DFT results

## the gas-phase reaction Al(CH3CH(CH3)O)(CH3)2 + Si(NH2)(OSiH3)3 → Al(NHSi(OSiH3)3)(CH3)2 + CH3CH(CH3)OH, second reactant: a molecular model of an amino group on oxide; surface modeled: silicon oxynitride
ωB97X-D3(BJ) results
remark: the new group bends back onto the metal, which a surface may not allow
Al–N Mayer bond order in the first product (new bond): 0.82